According to DFT (r2SCAN), Mo2Ga2C (space group P-3m1) has a crystal density of 8.00 g/cm^3, a cohesive energy of 4.89 eV per atom and a density of states at the Fermi level of 0.74 per eV per atom.